Computed values

An In atom (bonded to 5 O; 2.74 Å from the defect) at interstitial H (charge -1; as a hydroxyl; nearest metals Ga at 2.5 Å, Ga at 2.7 Å, In at 2.7 Å, Ga at 3.3 Å and Zn at 3.3 Å) in low-density amorphous InGaZnO$_4$ (5.24 g/cm³) was studied in r²SCAN (remark: not checked against measurements; a learned potential made the glass; metals trap two of the electrons, and in HSE06 such forms are almost never as stable as charge +1; includes a lasting rearrangement of the glass; without the cell's charged background, about 0.2 eV higher per unit of positive charge; with the core hole its sign may differ), where its initial-state indium 1s core-electron binding energy minus its mean value in the film without defects equals -0.17 eV and its initial-state In 1s core-level shift (CLS) from the same atom's binding energy in the pristine structure equals -0.48 eV.